First-principles data

When Pd1 Pt2 S6 (P3̄1m) is calculated with r²SCAN+rVV10, the mean atomic volume is 18 Å³/atom.

When Br2 Mo1 N1 (Ama2) is calculated with r²SCAN+rVV10 (remark: the magnetic order is undecided), the largest atom-resolved magnetic moment is 0.42 μB, the μ_0M_s is 0.12 T and the ferromagnetic stabilization energy relative to the lowest competing magnetic order is 0.0 meV per magnetic atom.

We ran DFT-r2SCAN on Cm₂Zr₃O₉ (P1) and found that its largest atom-resolved magnetic moment is 6.31 μB, its μ_0M_s is 0.00 T and its ferromagnetic stabilization energy relative to the lowest competing magnetic order is -12 meV per magnetic atom.

We ran DFT-PBE on Bi1 F6 Na1 Rb2 (Fm3̄m) and found that its calculated E_gap is 4.9 eV.

When Na1 Rb1 S2 Zn1 (C2/c) is calculated with HSEsol, the calculated min. direct gap is 3.40 eV, the mass per unit volume is 3.18 g/cc and the formation energy ΔE_cp relative to the most competing phases is 13 meV atom⁻¹.

We ran DFT (LDA) on Mg1 Pd2 Y1 (Fm3̄m) (compare: mixture) and found that its volume V calculated within the local density approximation (LDA) is 17.86 Å³/atom and its LDA formation energy is -0.798 eV/atom.

When Bi2 Pt2 Zn1 (Immm) is calculated with DFT-r2SCAN, the E_form is -0.2 eV/atom.

When Mo1 N2 Sc1 (P6₃/mmc) is calculated with DFT-r2SCAN, the mean atomic volume is 10 Å³/atom.

We ran DFT-r2SCAN on Ca2 Li1 Zn1 (P4/mmm) and found that its E_form is -0.1 eV/atom.

When Ca2PbI6 (P42/m) is calculated with DFT-r2SCAN, the E_form is -1.5 eV/atom.

We ran DFT-r2SCAN on LuIr2B2 (I4/mmm) and found that its calculated E_gap is 0.0 eV.

We ran DFT-HSE06 on Br2 C1 Y2 (R3̄m) and found that its calculated min. direct gap is 1.66 eV.